Computed values

Calculations on Ca6AuGa (space group C2/m) with PBE yield a mean distance from the Ga site to its 10 nearest neighbours of 3.370 Å.